First-principles data

Within HSE06, the (001) surface of Ti4VN4 [I4/m] (8.4 Å film) is found to have a DOS within ~0.2 eV of EF of 0.315 states/eV per atom.